First-principles data

compound; space group; case; method; remark; result
lutetium vanadium sulfide (LuVS4); No. 15; -; PBEsol; -; volume 19 Å³ per atom
scandium gallium aluminum nitride (ScGaAlN3); No. 107; +1.5% isotropic strain within the (110) plane; HSE06; -; volume 10 Å³ per atom
TeP2O6F2; No. 147; -; PBEsol+D3(BJ); -; calculated band gap 3.9 eV
Mg3Hf5Zr intermetallic; No. 8; -; PET-OMAD-S (machine-learned potential); -; energy of formation 0.1 eV per atom
Sc2In3GaN6; C2/m; -; PBEsol; -; "lowest optical phonon at the zone centre (negative if imaginary) 104.0 cm⁻¹; mean electronic relative permittivity 9.590; mean lattice thermal conductivity at 300 K 5.253 W/(m K); mean lattice thermal conductivity at 300 K with a single isotope of each element 5.256 W/(m K); long-wavelength refractive index (mean over directions) 3.097"
PtZn2 intermetallic; No. 164; -; PBEsol+SOC; without LO-TO splitting; top optical phonon 207 cm⁻¹
WNbSiN; No. 25; -; PET-MAD-S 1.6 (machine-learned potential); -; bulk modulus 239 GPa
SrCaCdAsSb; Cmc21; -; HSE06; -; "lattice constant a 4.521 Å; lattice constant b 17.20 Å; lattice constant c 7.631 Å; density 4.888 g/cm³; mean distance to the nearest neighbour 2.886 Å; mean distance from Sb to its 8 nearest neighbours 3.208 Å"
Pb4Se2STe; Pm; -; HSE06; -; calculated smallest direct gap 1.427 eV
barium copper arsenide (BaCu4As2); No. 65; under 15 GPa pressure; PET-OMAD-S (machine-learned potential); without LO-TO splitting; top optical phonon 308 cm⁻¹
Cs2ZrBr5I; No. 107; -; PET-MAD-S 1.6 (machine-learned potential); -; energy of formation -2.0 eV per atom
Na3TaO4; C2/m; -; r²SCAN+D3(BJ)-ATM; -; "mean electronic relative permittivity 3.330; long-wavelength refractive index (mean over directions) 1.825"
calcium indium oxide (Ca3In2O6); No. 139; -; MACE-MPA-0 (machine-learned potential); -; lowest optical phonon at the zone centre (negative if imaginary) -155.9 cm⁻¹
TaW2Ti intermetallic; No. 44; -; r²SCAN+SOC; -; volume 16 Å³ per atom
ordered Mo0.625W0.375; No. 123; -; HSE12; -; density of states within about 0.2 eV of the Fermi level 0.356 states/eV per atom
cadmium zirconium lead oxide (CdZrPbO5); No. 2; -; r2SCAN; -; "lowest optical phonon at the zone centre (negative if imaginary) 55.35 cm⁻¹; mean electronic relative permittivity 5.258; long-wavelength refractive index (mean over directions) 2.293"
Y3Cu2Ag intermetallic; No. 123; -; PBEsol; without LO-TO splitting; top optical phonon 162 cm⁻¹
TiHf; P4/mmm; -; r²SCAN-L; -; "density of states within about 0.2 eV of the Fermi level 2.015 states/eV per atom; mean Fermi velocity 2.950 10⁵ m/s"
lutetium copper oxide (LuCuO2); No. 166; +1% isotropic strain within the (10-10) plane; B3PW91; -; calculated band gap 4.1 eV
La4CS2; No. 65; -; SevenNet-l3i5 (machine-learned potential); -; volume 28 Å³ per atom
Ba4Pt2ZnCuSb4; No. 44; ε_[001] = -1%, uniaxial; PBEsol; -; "density of states within about 0.4 eV of the Fermi level 0.278 states/eV per atom; energy relative to the unstrained cell 0.772 meV/atom; uniaxial stress, positive in tension -0.926 GPa"
Ba6PtAg; Amm2; -; HSE06; -; calculated band gap 0.0 eV
CuAgAl2Se2Te2; No. 1; -; PET-OMAD-S (machine-learned potential); -; bulk modulus 57 GPa
Ba4CoCuAg2N2; I4/mmm; -; PBEsol; without LO-TO splitting; top optical phonon 813 cm⁻¹
hafnium tin oxide (HfSn3O8); No. 6; constrained to the HfTi3O8 lattice; HSE06+BSE; -; "binding energy of the lowest direct exciton 1.047 eV; energy of the lowest bright exciton 3.109 eV; refractive index at 589 nm with excitons 1.924"
BaAuInGe2; I-4m2; on the lattice of BaAuAgGe2; HSE06; -; density of states within about 0.2 eV of the Fermi level 0.193 states/eV per atom
zinc tungsten nitride (ZnWN2); No. 194; -; PBEsol; -; "elastic constant C33 488.0 GPa; elastic constant C44 58.21 GPa; Poisson's ratio (Hill average) 0.320; longitudinal speed of sound in a polycrystal 6.146 km/s; transverse speed of sound in a polycrystal 3.159 km/s; elastic Debye temperature 493.1 K"
KRb3I4Br2Cl2; No. 1; -; PBEsol; -; volume 41 Å³ per atom
Y2TeSe; R3m; -; r²SCAN+SOC; -; calculated band gap 0.0 eV
barium zirconium iron oxide (Ba2ZrFeO6); No. 225; -; PBEsol; -; net moment 0.2 μB per atom
calcium cadmium oxide (CaCdO2); No. 152; -; PBEsol; -; bulk modulus 93 GPa
ordered Zn0.5Hg0.5S; No. 31; -; HISS; -; mean electron mass 0.17 electron masses